compound; symmetry; system; theory; remark; result
orthorhombic Ag2AsS3; Imm2; -; TM; doubtful: it relaxed to a cell whose proportions differ from the given one's by over 8%; calculated band gap 0.00 eV
Fr6Te2SeS; P3; -; DD-PBE0; -; calculated band gap 2.87 eV
Cu3Au-type Ir3Hf; -; +0.75% shear strain between [001] and [110]; TPSS; -; "density of states within about 0.2 eV of the Fermi level 0.683 states/eV per atom; mean Fermi velocity 4.935 10⁵ m/s"
rhombohedral ScCsO2; R-3m; -; DFT-PBEsol; -; "hole mass (harmonic mean over directions) 0.972 m_e; shear modulus (Hill average) 57.66 GPa; Young's modulus (Hill average) 145.8 GPa; elastic constant C11 222.7 GPa; elastic constant C12 68.99 GPa"